Calculated properties

Calculations on a two-step thermal ALD recipe for Rh on Rh(111) (Rh(EtCp)(chd) → N2H4) (doses: 10 Pa for 2 s then 100 Pa for 10 s, with 5 s purges, chd: 1,3-cyclohexadiene) with a mean-field microkinetic model on optB88-vdW//rev-vdW-DF2 (worse than guessing on published processes) (remark: this model missed its lab check; the model has no sink for the precursor's carbon, so any that stays limits growth; no growth of Rh, with solid C favoured; that may be false, as this functional puts deposition too far uphill) yield a net Rh growth per cycle (100 °C) of 0.00 atoms/nm² and a net Rh growth per cycle (200 °C) of 0.00 atoms/nm². Calculations on thermal ALD of Ru on Ru(0001) from RuCp2, then chd (doses: 10 Pa for 2 s then 100 Pa for 10 s, with 5 s purges, chd: 1,3-cyclohexadiene) with a mean-field microkinetic model on rev-vdW-DF2 (worse than guessing on published processes) (remark: this model missed its lab check; the model has no sink for the precursor's carbon, so any that stays limits growth; no growth of Ru, with solid C favoured; that may be false, as this functional puts deposition too far uphill) yield a net Ru growth per cycle (100 °C) of 0.00 atoms/nm², a net Ru growth per cycle (200 °C) of 0.00 atoms/nm², a net Ru growth per cycle (300 °C) of 0.00 atoms/nm² and a net Ru growth per cycle (400 °C) of 0.00 atoms/nm². Calculations on Al(N(CH3)3) adsorbed on Al/Ni-terminated NiAl(110) with r2SCAN+rVV10//rev-vdW-DF2 (remark: the same calculation in rev-vdW-DF2 missed its lab check) yield a formation energy (against Al(s), CH4(g), NH3(g) and H2(g)) of 1.52 eV. Calculations on fluorine substituting for oxygen in amorphous indium gallium oxide with In:Ga = 1:1 (at an O site originally bonded to Ga at 1.82 Å, In at 2.03 Å, Ga at 2.11 Å, Fermi level at the conduction band minimum, against ½F2 and ½O2) with DD-PBE0 (remark: a learned potential made the glass; not checked against measurements; one site in one model) yield a formation energy (charge +1) of -0.48 eV. With HSE06 ΔSCF on HSE06+D3(BJ) geometries, we obtain for an O atom (bonded to 4 Al at 1.81 to 2.03 Å; 3.6 Å into the amorphous Al2O3 from the interface) in a stack of amorphous Al2O3 on the (001) surface of SnO (remark: atoms' shifts narrowly missed their lab check; one small model of the interface; includes this model's interface dipole) a core-level O 1s binding-energy shift (relative to the mean line inside the SnO) of 2.33 eV. With DFT-r2SCAN, we obtain for the N interstitial at the coincidence-lattice interface between tetragonal WSi2(110) and Si-terminated 3C-SiC(111) (one solute atom per 0.71 nm², matched at 4:9 surface cells, rotated by 0.2°, SiC strained by -1.7% and -2.5%) (remark: not checked against measurements; an idealized interface, with no sites tried inside the SiC; includes a transfer of charge that parted faces wouldn't have) a free-surface segregation energy from an interstitial site in bulk WSi2 (negative if bound) (solute on the SiC fracture surface) of -4.75 eV. Calculations on Ti(NMe2)4 adsorbed on bare Cu(111) (coverage 0.67 per nm², intact) with r2SCAN+rVV10 yield a net Bader charge on the adsorbate of 0.08 e and a work function change on adsorption of -1.48 eV. With CCSD(T)//ωB97X-D3(BJ), we obtain for the gas-phase ion-pair formation e⁻ + PO2Cl → PO2⁺ + Cl⁻ + e⁻ (remark: not checked against measurements) a thermochemical threshold energy at 0 K of 10.60 eV. Calculations on the potassium–lanthanum neutral-atom pair in isolation (lowest electronic state found) with scalar-relativistic r2SCAN yield an energy of the next electron configuration found above the lowest (0.25 Å apart) of 0.94 eV, an energy of the next electron configuration found above the lowest (0.45 Å apart) of 0.79 eV, an energy of the next electron configuration found above the lowest (0.5 Å apart) of 0.47 eV, an energy of the next electron configuration found above the lowest (0.6 Å apart) of 0.28 eV, an energy of the next electron configuration found above the lowest (1 Å apart) of 0.33 eV and an energy of the next electron configuration found above the lowest (1.1 Å apart) of 0.04 eV. With RPBE//rev-vdW-DF2, we obtain for *SiF3CH3 → *SiF2CH3 + *F on the Ni/Si-terminated NiSi(111) facet an energy of the transition state relative to the gas-phase reactant of 1.21 eV. With PBEsol on r2SCAN geometries, we obtain for the recoil ejection of SiH from the surface of Si0.5Ge0.5(100)-2×1 passivated with one hydrogen atom per dimer atom (kick along the outward normal to the group SiH as a whole, which has 3 Si-Ge bonds to the surface and whose Si lies 1.47 Å below the highest atom, 1.22 nm² cell at 0 K) (remark: not checked against measurements) a frozen-atom removal energy (to take neutral SiH far away with every atom frozen) of 6.53 eV. With RPBE on r2SCAN+rVV10 geometries, we obtain for Ir/1T-HfS2 monolayer with one upper-face S monovacancy (one Ir atom, no substrate) (remark: not checked against measurements) a barrier to pass through the sheet from where it lands (from above) of 1.90 eV and a barrier to pass through the sheet from where it lands (from below) of 1.84 eV. With PBE0-D3(BJ)//ωB97X-D3(BJ), we obtain for the gas-phase electron-impact dissociative ionization e + GeCl3(OCH2CF3) → GeCl3⁺ + OCH2CF3 + 2e (remark: not checked against measurements) a thermochemical threshold energy at 0 K of 11.94 eV. With RPBE, we obtain for O at the asymmetric 31° grain boundary (-5 -3 4)/(-3 2 1) in θ-CuAl2 (lowest arrangement found, 5.44 solute atoms per nm²) (remark: not checked against measurements; the solute changed the boundary's structure) a segregation energy from its most stable site in bulk CuAl2 (negative if bound) (mean per solute atom) of -0.37 eV. Calculations on Cl replacing O in trigonal lithium niobate with DD-RSH-CAM (remark: this method missed its lab check on levels) yield an emission width at 300 K (hole capture at charge 0) of 0.75 eV. Calculations on Cl replacing As in zinc-blende aluminum arsenide with DFT-HSE06 yield a highest stable charge of 2 e and a lowest stable charge of 0.00 e. Calculations on the gas-phase reaction [Zn(SH)2]2 → 2 Zn(SH)2 with a collision-limit estimate on CCSD(T)//PBE0-D3(BJ) (remark: not checked against measurements) yield a log10 of an upper bound on the high-pressure rate constant in s⁻¹ (200 °C) of 7.4, a log10 of an upper bound on the high-pressure rate constant in s⁻¹ (300 °C) of 9.3 and a log10 of an upper bound on the high-pressure rate constant in s⁻¹ (400 °C) of 10.7. With HSE06 on r2SCAN geometries, we obtain for a Ga atom (bonded to 4 O; 3.71 Å from the defect) (the higher in coupling of 2 such) at interstitial H (charge -1; as H on metal; nearest metals In at 1.9 Å, In at 1.9 Å, Zn at 3.0 Å, Ga at 3.3 Å and In at 3.4 Å) in amorphous 2:2:1 indium-gallium-zinc oxide (remark: such values missed their lab check; a learned potential made the glass; usually not the lowest form at this charge) a quadrupole coupling C_Q of ⁷¹Ga of -10.9 MHz. Calculations on layered hexagonal (held flat) AlN with Sc on 25% of the cation sites, with the dopants filling whole columns along c (stress-free, Al36Sc12N48 cell) with DFT-r2SCAN (remark: not checked against measurements) yield an energy relative to the wurtzite phase of 147.5 meV per formula unit. Calculations on an In atom (neighbours O at 2.08, 2.11, 2.21, 2.22 and 2.32 Å; nearest metal Zn at 3.19 Å; 2.2 Å from the defect) at an O vacancy (charge +2; the missing O was bonded to 3 In; nearest metals In at 2.2 Å, In at 2.2 Å, In at 2.7 Å, In at 3.4 Å and In at 3.6 Å) in amorphous 3:1:1 indium-gallium-zinc oxide with r2SCAN ΔSCF (remark: not checked against measurements; a learned potential made the glass; includes a lasting rearrangement of the glass; without the cell's charged background, about 0.2 eV higher per unit of positive charge) yield a core-level In 3d binding-energy shift (relative to its element's mean in the defect-free film) of 0.32 eV. Calculations on BO* → B* + O* on the Si-terminated PtSi(011) surface (b < a < c setting) with harmonic transition-state theory on RPBE//rev-vdW-DF2 (remark: the surface itself rearranges) yield a log10 of the backward rate constant in s⁻¹ (300 °C, per site at unit coverages) of 5.6. Calculations on the gas-phase reaction Te(NiPr2)2 → Te(NiPr2) + NiPr2 with a collision-limit estimate on PBE0-D3(BJ) (remark: not checked against measurements) yield a log10 of an upper bound on the high-pressure rate constant in s⁻¹ (200 °C) of 3.8, a log10 of an upper bound on the high-pressure rate constant in s⁻¹ (300 °C) of 6.8 and a log10 of an upper bound on the high-pressure rate constant in s⁻¹ (400 °C) of 8.9. Calculations on an isolated pair of neutral Ru and Pd atoms (lowest electronic state found, relative to the separate atoms) with scalar-relativistic PBE0 (remark: not checked against measurements) yield an interaction energy (0.8 Å apart) of 553.0 eV, an interaction energy (0.9 Å apart) of 324.6 eV, an interaction energy (1 Å apart) of 195.6 eV, an interaction energy (1.1 Å apart) of 120.1 eV, an interaction energy (1.2 Å apart) of 74.54 eV and an interaction energy (1.3 Å apart) of 46.49 eV. Calculations on Ni(iPr-dad) adsorbed on Si-terminated NiSi2(111) (iPr-dad: 1,4-diisopropyl-1,4-diazabutadiene) with r2SCAN+rVV10//rev-vdW-DF2 (remark: the same calculation in rev-vdW-DF2 missed its lab check) yield a formation energy (against Ni(s), CH4(g), NH3(g) and H2(g)) of 6.44 eV.